First-principles data

single Cs atom on free-standing ML 1H-TaS2 with one empty S column, in its adsorbed configuration by rev-vdW-DF2 -> shortest Cs-S distance 3.79 Å